DFT results

crystal  space group  system  functional  remark  result
(110)-oriented BiNiSe surface  #198  Bi termination above Bi and, on the other side, BiNiSe termination above Ni  r2SCAN  -  mean specific surface energy 0.60 J/m²; mean surface stress (f_xx + f_yy)/2 (tension positive) 0.2 N/m
InGaAlSb3  Imm2  (001) surface, ending in Sb over Ga, Sb and Al, from the bulk band edges  HSE06  -  ionization potential 5.42 eV
FeGe2  C2/m  (20-1) surface, ending in Ge over Ge and Fe  r2SCAN  -  azimuthally averaged tensile surface stress 1.1 N/m
Ag3NbS4  #215  self-localized hole  r²SCAN+rVV10  no self-trapped carrier was found  polaron binding energy 0.00 eV
K6MgO4  P63mc  (10-10) surface, ending in K over 2 K  r2SCAN  The ionisation energy lies outside the usual range, so it may be wrong  vertical relaxation of surface potassium (negative towards the centre of the slab) 0.16 angstrom
cubic BAs  F-43m  Be on B's site next to interstitial H  HSE06  shallow levels aren't counted  most positive stable charge state 0 e; lower limit of the stable charge-state range -2 e
(010)-oriented SrLa3Te4 surface  #65  La2Te2 termination above SrLaTe2  r²SCAN+rVV10  -  WF 2.56 eV
δ-Sb2Te  -  dilute Sn dopant  r²SCAN+rVV10  it replaces Sb  solution energy E_sol at solute saturation -0.14 eV; change in volume on solute incorporation -2.7 Å³ per solute atom
ThAs2 (thorium diarsenide)  #129  (001) face, As termination above Th  r2SCAN  -  azimuthally averaged tensile surface stress 2.4 N/m
Rb2Se2  #189  Cl dopant on a Se site, 4h site at (1/3, 2/3, 0.2), under growth conditions most favorable to the defect  r²SCAN+rVV10 with HSE06 band edges  -  formation energy in the +1 charge state with the Fermi level at the valence band maximum 0.57 eV; formation energy in the 0 charge state with the Fermi level at the valence band maximum 0.59 eV; formation energy in the -1 charge state with the Fermi level at the valence band maximum 1.63 eV
wolframite-type magnesium molybdate  #13  Co dopant on a Mg site  DD-RSH-CAM  further charges may be stable  transition level ε(+3/+1) measured from the VBM 0.55 eV; transition level ε(+3/+1) measured down from the CBM 4.50 eV; transition level ε(+1/0) measured from the VBM 2.11 eV; donor ionization energy (+1/0) 2.94 eV
monoclinic zirconia  #14  F interstitial defect next to a Ge dopant on a Zr site  HSE06  Ge_Zr–F_i can rearrange into a lower defect; the host may rearrange around F_i(0); F_i can rearrange into a lower defect  pair binding energy ((Ge_Zr–F_i)^{×} from Ge_Zr^{×} + F_i^{×}, energy released on pairing) 0.58 eV
monoclinic hafnium oxide  -  Sr dopant on a Hf site next to a Mg dopant on a Hf site  r2SCAN  the host may rearrange around Mg_Hf–Sr_Hf(0); the host may rearrange around Mg_Hf–Sr_Hf(-2)  transition level ε(0/−2) measured from the VBM 0.37 eV
(010)-oriented Ba4Y2Cu5FeO14 surface  #65  2 Ba termination above 2 O  r2SCAN  -  WF 1.54 eV
Ta2PTe2  #166  -  r²SCAN+rVV10  -  vertical distance between the top and bottom atoms of a layer 6.26 angstrom; single-layer strain on separation from the parent crystal 0.0 %; repeat distance per layer in the bulk 9.80 angstrom; min. interlayer contact length 4.13 angstrom
BaPt2P3  P21/c  P vacancy, site 4e at 0.07 0.12 0.57  r²SCAN with HSE06 band edges  further charges may be stable  transition level ε(+3/+1) measured from the VBM 0.21 eV; transition level ε(+3/+1) measured down from the CBM 0.26 eV
(001)-oriented CaZn2In surface  #51  In termination above Ca  r2SCAN  -  azimuthally averaged tensile surface stress 0.8 N/m
InAsS3  #62  Se dopant on an As site  r²SCAN+rVV10 with HSE06 band edges  -  transition level ε(+1/0) measured from the VBM 0.74 eV; donor ionization energy (+1/0) 0.92 eV; acceptor ionization energy (0/−1) 1.00 eV; transition level ε(0/−1) measured down from the CBM 0.66 eV
(010)-oriented Sr2Pt(OH)8 surface  #14  H termination above O, from the bulk band edges  r2SCAN  -  ionization potential 4.97 eV
Mg0.733Zn0.267SiAs2  I-42d  random alloy  r2SCAN  -  mixing energy 7.4 meV atom⁻¹; solid-solution interaction parameter W 0.151 eV per shared site; mass per unit volume 3.87 g cm⁻³; relative volume deviation from Vegard's law 0.1 %
tetragonal YNbO4  I41/a  O vacancy, in the growth that favours it most  r²SCAN with HSE06 band edges  further charges may be stable  formation energy (E_F = E_g/2) 0.01 eV
2H-molybdenum disulfide  -  missing S atom next to a Ta dopant on a Mo site  HSE06  -  pair binding energy ((Ta_Mo–v_S)′ from Ta_Mo′ + v_S^{×}, energy released on pairing) 0.05 eV; pair binding energy ((Ta_Mo–v_S)′′ from Ta_Mo′ + v_S′, energy released on pairing) -0.51 eV
BaBi2B4O10  P21/c  Pr on Bi's site, site 4e at 0.48 0.18 0.62  r²SCAN with HSE06 band edges  further charges may be stable  free-to-bound emission linewidth at 300 K (electron capture in charge state +1) 0.74 eV
RbAg3S2  #12  -  r2SCAN  -  E_above_hull 9 meV atom⁻¹; E_coh per atom 3.04 eV atom⁻¹; mass per unit volume 5.64 g cm⁻³